{"compound": "ordered Sc0.5Ga0.5N", "space_group": "P3m1, #156", "system": "lattice parameters set to InGaN2 values", "method": "SevenNet-0 (machine-learned potential)", "remark": "without LO-TO splitting", "top optical phonon [cm⁻¹]": 577}
{"compound": "Ru5Rh", "space_group": "P-3m1", "system": "+1.2% biaxial strain in the (0001) plane", "method": "AM05", "density of states within about 0.4 eV of the Fermi level [states/eV per atom]": 0.905, "energy relative to the unstrained cell [meV/atom]": 8.448, "mean in-plane stress, positive in tension [GPa]": 7.983}
{"compound": "LaNdTe6", "system": "2D form", "method": "LDA", "largest spin moment on one atom [μB]": 3.513}
{"compound": "SbVSe4", "space_group": "P63/mmc, #194", "system": "-3.6% (0001) biaxial strain, out-of-plane dimension fixed", "method": "PBE+D3(BJ)", "density of states within about 0.4 eV of the Fermi level [states/eV per atom]": 0.609, "spin polarisation near the Fermi level [%]": 16.26, "largest spin moment on one atom [μB]": 0.799, "energy relative to the unstrained cell [meV/atom]": 21.76, "mean in-plane stress, positive in tension [GPa]": -4.296}
{"compound": "ordered Sn0.5Si0.5O2", "space_group": "Cmmm, #65", "system": "(010) plane strained biaxially by +1%", "method": "PBEsol", "theoretical band gap [eV]": 1.83}
{"compound": "alpha-PtO2", "space_group": "P-3m1", "system": "+2.4% biaxial strain in the (0001) plane", "method": "PBE+D3(BJ)", "lowest optical phonon at the zone centre (negative if imaginary) [cm⁻¹]": 478.8, "mean electronic relative permittivity": 9.577}
{"compound": "Sn2SSe", "system": "sheet, on the lattice of Ge2SSe", "method": "LDA", "ionization potential [eV]": 4.38}
{"compound": "CdPb4Se5", "space_group": "I-4m2", "method": "PW91", "remark": "doubtful: it includes the strain energy of another functional's geometry", "energy of formation [eV per atom]": -0.42}
{"compound": "CuPtCo", "space_group": "P3m1, #156", "method": "PBE", "lattice constant a [Å]": 2.675, "lattice constant c [Å]": 6.377, "density [g/cm³]": 13.34, "mean distance to the nearest neighbour [Å]": 2.567, "shortest distance from Co to its first shell of neighbours [Å]": 2.531, "longest distance from Co to its first shell of neighbours [Å]": 2.675}
{"compound": "InSc6N7", "space_group": "R-3m, #166", "method": "SevenNet-0 (machine-learned potential)", "energy of formation [eV per atom]": -1.64}
{"compound": "AgCo", "space_group": "R-3m", "method": "vdW-DF2", "net moment [μB per atom]": 0.84}
{"compound": "Ta4Nb2N3", "space_group": "Cm", "system": "+1% biaxial strain in the (001) plane", "method": "r²SCAN", "theoretical band gap [eV]": 0.00}